r2SCAN with HSE06 band edges run on ordered ZnSe₀.₂₅S₀.₇₅ (space group P-43m), N dopant on a S site, ordered structure, atoms exchanged with the bulk elements (remark: not checked against measurements) finished: formation energy with the Fermi level at midgap = 2.58 eV, favoured charge state with the Fermi energy at the middle of the band gap = -1 e
r2SCAN with HSE06 band edges + a polaron self-interaction correction run on Si₂CN₄ (silicon carbodiimide nitride) (space group Aea2), Li dopant on a Si site, μi = μi(pure element) for every species (remark: not checked against measurements) finished: formation energy with the Fermi level at midgap = 4.48 eV, favoured charge state with the Fermi energy at the middle of the band gap = -2 e
HSE06 run on ordered AlSb₀.₇₅As₀.₂₅ (space group P-43m), Co interstitial defect, ordered structure, atoms exchanged with the bulk elements (remark: a lower state may be missing; a hybrid suits this metal reservoir poorly; not checked against measurements) finished: formation energy with the Fermi level at midgap = 0.53 eV, favoured charge state with the Fermi energy at the middle of the band gap = 1 e, formation energy (charge +1, Fermi level at VBM) = -0.19 eV, formation energy (charge 0, Fermi level at VBM) = 1.18 eV
HSE06 run on ordered Hf₀.₅Zr₀.₅O₂ (space group Cmmm), Re dopant on a Zr site, μi = μi(pure element) for every species (remark: a hybrid suits this metal reservoir poorly; not checked against measurements) finished: formation energy with the Fermi level at midgap = 6.84 eV, favoured charge state with the Fermi energy at the middle of the band gap = 0.00 e, formation energy (charge +3, Fermi level at VBM) = 0.48 eV, formation energy (charge +2, Fermi level at VBM) = 2.17 eV, formation energy (charge +1, Fermi level at VBM) = 4.34 eV, formation energy (charge 0, Fermi level at VBM) = 6.84 eV
r2SCAN with HSE06 band edges run on wurtzite beryllium monoxide, Au dopant on a Be site, μi = μi(pure element) for every species (remark: not converged with the cell's size; not checked against measurements) finished: formation energy with the Fermi level at midgap = 9.93 eV, favoured charge state with the Fermi energy at the middle of the band gap = -1 e
rev-vdW-DF2 with HSE06 band edges run on α-germanium(II) selenide (space group Pnma), I dopant on a Se site, μi = μi(pure element) for every species (remark: not checked against measurements) finished: formation energy with the Fermi level at midgap = 0.69 eV, favoured charge state with the Fermi energy at the middle of the band gap = 1 e
r2SCAN with HSE06 band edges run on ordered Ga₀.₁₂₅Al₀.₈₇₅N (space group Cm), Ag dopant on an Al site, alloy with ordered site occupancy, 2a crystallographic site with 4 adjacent nitrogen atoms, 1.90 Å away on average, μi set to the energy per atom of each pure element (remark: not converged with the cell's size; not checked against measurements) finished: formation energy with the Fermi level at midgap = 7.52 eV, favoured charge state with the Fermi energy at the middle of the band gap = -1 e
HSE06 run on ordered Mg₀.₅Zn₀.₅O (space group Pmc2₁), Pb dopant on a Zn site, ordered structure, atoms exchanged with the bulk elements (remark: not checked against measurements) finished: formation energy with the Fermi level at midgap = 2.54 eV, favoured charge state with the Fermi energy at the middle of the band gap = 1 e, formation energy (charge +2, Fermi level at VBM) = -0.86 eV, formation energy (charge +1, Fermi level at VBM) = 0.60 eV, formation energy (charge 0, Fermi level at VBM) = 2.70 eV
HSE06 run on luzonite Ga3AlAs4 (space group P-43m), interstitial Pt, an ordered alloy, with the pure elements as reservoirs (remark: a lower state may be missing; a hybrid suits this metal reservoir poorly; not checked against measurements) finished: formation energy with the Fermi level at midgap = 1.42 eV, favoured charge state with the Fermi energy at the middle of the band gap = 0.00 e, formation energy (charge +1, Fermi level at VBM) = 1.18 eV, formation energy (charge 0, Fermi level at VBM) = 1.42 eV
rev-vdW-DF2 with HSE06 band edges run on Ga7AlAs8 (space group F-43m), Li on Al's site, an ordered alloy, with the pure elements as reservoirs (remark: not checked against measurements) finished: formation energy with the Fermi level at midgap = 0.92 eV, favoured charge state with the Fermi energy at the middle of the band gap = -2 e
HSE06 run on Bi₃SbTe₆ (space group R-3m), Ar interstitial defect, ordered structure, atoms exchanged with the bulk elements (remark: a lower state may be missing; not checked against measurements) finished: formation energy with the Fermi level at midgap = 2.10 eV, favoured charge state with the Fermi energy at the middle of the band gap = 0.00 e, formation energy (charge 0, Fermi level at VBM) = 2.10 eV
r2SCAN with HSE06 band edges run on ordered Ga₀.₇₅Al₀.₂₅P (space group P-43m), Zn dopant on an Al site, ordered structure, atoms exchanged with the bulk elements (remark: not checked against measurements) finished: formation energy with the Fermi level at midgap = 0.83 eV, favoured charge state with the Fermi energy at the middle of the band gap = -1 e
rev-vdW-DF2 with HSE06 band edges run on ordered AlSb₀.₁₂₅As₀.₈₇₅ (space group F-43m), Sr dopant on an Al site, ordered-alloy host, Wyckoff position 16e, coordinated by 4 As atoms (mean bond length 2.48 Å), elemental reservoirs (remark: not converged with the cell's size; not checked against measurements) finished: formation energy with the Fermi level at midgap = 0.97 eV, favoured charge state with the Fermi energy at the middle of the band gap = -1 e
HSE06 run on ordered In₀.₁₂₅Al₀.₈₇₅N (space group Cm), Sr dopant on an In site, ordered structure, atoms exchanged with the bulk elements (remark: not checked against measurements) finished: formation energy with the Fermi level at midgap = 1.93 eV, favoured charge state with the Fermi energy at the middle of the band gap = -1 e, formation energy (charge +1, Fermi level at VBM) = 1.98 eV, formation energy (charge 0, Fermi level at VBM) = 2.72 eV, formation energy (charge -1, Fermi level at VBM) = 4.20 eV
r2SCAN with HSE06 band edges run on ordered Sc₀.₁₂₅Al₀.₈₇₅N (space group Cm), Ag interstitial defect, ordered structure, atoms exchanged with the bulk elements (remark: a lower state may be missing; not checked against measurements) finished: formation energy with the Fermi level at midgap = 5.84 eV, favoured charge state with the Fermi energy at the middle of the band gap = 1 e
rev-vdW-DF2 with HSE06 band edges run on zinc-blende ZnS (space group F-43m), Y dopant on a Zn site, μi = μi(pure element) for every species (remark: not checked against measurements) finished: formation energy with the Fermi level at midgap = -1.60 eV, favoured charge state with the Fermi energy at the middle of the band gap = 1 e
rev-vdW-DF2 with HSE06 band edges run on C40 moly disilicide, Pt interstitial defect, μi = μi(pure element) for every species (remark: an unsure finite-size correction; a lower state may be missing; not checked against measurements) finished: formation energy with the Fermi level at midgap = 4.29 eV, favoured charge state with the Fermi energy at the middle of the band gap = 0.00 e
r2SCAN with HSE06 band edges run on A-lanthanum sesquioxide, Ca dopant on a La site, μi = μi(pure element) for every species (remark: not checked against measurements) finished: formation energy with the Fermi level at midgap = 2.00 eV, favoured charge state with the Fermi energy at the middle of the band gap = -1 e
rev-vdW-DF2 with HSE06 band edges run on ordered Mg₀.₁₂₅Zn₀.₈₇₅Se (space group F-43m), Li dopant on a Zn site, ordered alloy, Wyckoff 4b, NN: 4 Se, d_avg = 2.47 Å, Δμi = 0 vs. pure elements (remark: not checked against measurements) finished: formation energy with the Fermi level at midgap = -0.43 eV, favoured charge state with the Fermi energy at the middle of the band gap = -1 e
r2SCAN+rVV10 with HSE06 band edges run on In4AsP3 (space group P-43m), interstitial Pt, an ordered alloy, with the pure elements as reservoirs (remark: a lower state may be missing; not checked against measurements) finished: formation energy with the Fermi level at midgap = 1.39 eV, favoured charge state with the Fermi energy at the middle of the band gap = 0.00 e
rev-vdW-DF2 with HSE06 band edges run on rock-salt PbSe (space group Fm-3m), Ge on Pb's site, with the pure elements as reservoirs (remark: not checked against measurements) finished: formation energy with the Fermi level at midgap = 0.81 eV, favoured charge state with the Fermi energy at the middle of the band gap = 0.00 e
rev-vdW-DF2 with HSE06 band edges run on ordered Mg₀.₇₅Cd₀.₂₅Te (space group P-43m), Al dopant on a Cd site, ordered structure, atoms exchanged with the bulk elements (remark: not checked against measurements) finished: formation energy with the Fermi level at midgap = -0.01 eV, favoured charge state with the Fermi energy at the middle of the band gap = 1 e
HSE06 run on CaF₂ (calcium difluoride) (space group Fm-3m), K dopant on a Ca site, μi = μi(pure element) for every species (remark: not checked against measurements) finished: formation energy with the Fermi level at midgap = 4.39 eV, favoured charge state with the Fermi energy at the middle of the band gap = -1 e, formation energy (charge +1, Fermi level at VBM) = 7.34 eV, formation energy (charge 0, Fermi level at VBM) = 8.05 eV, formation energy (charge -1, Fermi level at VBM) = 9.12 eV
HSE06 run on GaAlSb2 (space group P-4m2), Ti on Ga's site, an ordered alloy, with the pure elements as reservoirs (remark: a hybrid suits this metal reservoir poorly; not checked against measurements) finished: formation energy with the Fermi level at midgap = 0.75 eV, favoured charge state with the Fermi energy at the middle of the band gap = 0.00 e, formation energy (charge 0, Fermi level at VBM) = 0.75 eV, formation energy (charge -1, Fermi level at VBM) = 1.47 eV
HSE06 run on zircon-type hafnium(IV) silicate, Ce dopant on a Hf site, μi = μi(pure element) for every species (remark: a hybrid suits this metal reservoir poorly; not checked against measurements) finished: formation energy with the Fermi level at midgap = 0.55 eV, favoured charge state with the Fermi energy at the middle of the band gap = 0.00 e, formation energy (charge 0, Fermi level at VBM) = 0.55 eV, formation energy (charge -1, Fermi level at VBM) = 4.43 eV
rev-vdW-DF2 with HSE06 band edges run on ceria (CeO2) (space group Fm-3m), Ni on Ce's site, with the pure elements as reservoirs (remark: not checked against measurements) finished: formation energy with the Fermi level at midgap = 10.40 eV, favoured charge state with the Fermi energy at the middle of the band gap = -2 e
r2SCAN with HSE06 band edges run on Al7BN8 (space group Cm), Pb on Al's site, an ordered alloy, on the 4b site with 4 N neighbours at a mean 1.90 Å, with the pure elements as reservoirs (remark: not checked against measurements) finished: formation energy with the Fermi level at midgap = 6.32 eV, favoured charge state with the Fermi energy at the middle of the band gap = 1 e
rev-vdW-DF2 with HSE06 band edges run on stibnite Sb2S3 (space group Pnma), Sn on Sb's site, on the 4c site with 5 S neighbours at a mean 2.70 Å, with the pure elements as reservoirs (remark: not checked against measurements) finished: formation energy with the Fermi level at midgap = -0.24 eV, favoured charge state with the Fermi energy at the middle of the band gap = -1 e
HSE06 run on tetragonal perovskite barium metatitanate, Pt interstitial defect, μi = μi(pure element) for every species (remark: the perfect host is probably unstable at 0 K; a lower state may be missing; a hybrid suits this metal reservoir poorly; not checked against measurements) finished: formation energy with the Fermi level at midgap = 3.00 eV, favoured charge state with the Fermi energy at the middle of the band gap = 2 e, formation energy (charge +4, Fermi level at VBM) = -0.96 eV, formation energy (charge +3, Fermi level at VBM) = -0.85 eV, formation energy (charge +2, Fermi level at VBM) = -0.35 eV
rev-vdW-DF2 with HSE06 band edges run on zircon (ZrSiO₄), B interstitial defect, μi = μi(pure element) for every species (remark: a lower state may be missing; an unsure finite-size correction; not checked against measurements) finished: formation energy with the Fermi level at midgap = 1.56 eV, favoured charge state with the Fermi energy at the middle of the band gap = 3 e
rev-vdW-DF2 with HSE06 band edges run on rhombohedral lanthanum aluminium oxide (space group R-3c), Ta dopant on an Al site, μi = μi(pure element) for every species (remark: not checked against measurements) finished: formation energy with the Fermi level at midgap = 0.50 eV, favoured charge state with the Fermi energy at the middle of the band gap = 2 e
r2SCAN with HSE06 band edges run on rhombohedral YOF (space group R-3m), Ca on Y's site, with the pure elements as reservoirs (remark: not checked against measurements) finished: formation energy with the Fermi level at midgap = 2.12 eV, favoured charge state with the Fermi energy at the middle of the band gap = -1 e